Simulation summary

- Sc-doped polar orthorhombic ZrO2 (Pca2₁) with Sc on 6.25% of cation sites and charge-compensating vacancies on 1.56% of O sites, (111)-oriented film, ε = -2% (biaxial), one Zr30Sc2O63 special quasirandom structure, monodomain, x1 along the long cell axis, x3 along P referenced to fluorite: DFT (PBEsol) (remark: not checked against measurements) elastic stiffness constant C11 392 GPa, elastic stiffness constant C22 378 GPa, elastic stiffness constant C33 370 GPa, elastic stiffness constant C23 134 GPa, elastic stiffness constant C13 134 GPa, elastic stiffness constant C12 172 GPa
- w-Al0.75Sc0.25N:La with La at 16.7% of cation sites, (0001) film, equibiaxial strain -3%, one SQS realization (Al28Sc12La8N48), single polarization domain: DFT (PBEsol) (remark: not checked against measurements) elastic stiffness constant C11 208 GPa, elastic stiffness constant C12 134 GPa, elastic stiffness constant C13 112 GPa, elastic stiffness constant C33 249 GPa, elastic stiffness constant C44 43 GPa
- polar orthorhombic HfO2 doped with 25% Zr (cation-site basis), dopant-ordered by filling adjacent cation planes perpendicular to the Pca2_1 c axis in turn, no applied stress, Hf24Zr8O64 model cell, single-domain crystal, axis convention: 1 the longest axis, 3 parallel to P on the fluorite-referenced branch: r²SCAN+rVV10 (remark: not checked against measurements) elastic stiffness constant C11 405 GPa, elastic stiffness constant C22 413 GPa, elastic stiffness constant C33 400 GPa, elastic stiffness constant C23 133 GPa, elastic stiffness constant C13 118 GPa, elastic stiffness constant C12 157 GPa
- polar orthorhombic (Pca21) ZrO2 with Ca on 3.12% of the cation sites and Mo on 3.12% of the cation sites, stress-free, one quasi-random Zr30CaMoO64 cell, single domain, axis 1 the long one and 3 along the polarization as counted from fluorite: r2SCAN meta-GGA (remark: not checked against measurements) elastic stiffness constant C11 282 GPa, elastic stiffness constant C22 358 GPa, elastic stiffness constant C33 355 GPa, elastic stiffness constant C23 111 GPa, elastic stiffness constant C13 74 GPa, elastic stiffness constant C12 101 GPa
- Sm-doped polar orthorhombic HfO2 (Pca2₁) with Sm on 6.25% of cation sites and charge-compensating vacancies on 1.56% of O sites, stress-free, one Hf30Sm2O63 SQS, monodomain, 1 = long axis, 3 = polarization direction with fluorite as the nonpolar reference: DFT-LDA (remark: not checked against measurements) elastic stiffness constant C11 400 GPa, elastic stiffness constant C22 392 GPa, elastic stiffness constant C33 381 GPa, elastic stiffness constant C23 133 GPa, elastic stiffness constant C13 131 GPa, elastic stiffness constant C12 164 GPa
- wurtzite AlN with Zn on 25% of the cation sites and Ta on 12.5% of the cation sites, stress-free, one quasi-random Al30Zn12Ta6N48 cell, single domain: r²SCAN+rVV10 (remark: not checked against measurements) elastic stiffness constant C11 319 GPa, elastic stiffness constant C12 136 GPa, elastic stiffness constant C13 114 GPa, elastic stiffness constant C33 283 GPa, elastic stiffness constant C44 89 GPa
- w-GaN:B with B at 6.25% of cation sites, 0 GPa, Ga45B3N48 quasirandom supercell, single configuration, one polar domain: DFT (PBEsol) (remark: not checked against measurements) elastic stiffness constant C11 359 GPa, elastic stiffness constant C12 130 GPa, elastic stiffness constant C13 96 GPa, elastic stiffness constant C33 397 GPa, elastic stiffness constant C44 97 GPa
- wurtzite Al0.75Sc0.25N with Mg on 8.33% of the cation sites and Ti on 8.33% of the cation sites, stress-free, one quasi-random Al28Sc12Ti4Mg4N48 cell, single domain: DFT-LDA (remark: not checked against measurements) elastic stiffness constant C11 302 GPa, elastic stiffness constant C12 157 GPa, elastic stiffness constant C13 140 GPa, elastic stiffness constant C33 172 GPa, elastic stiffness constant C44 101 GPa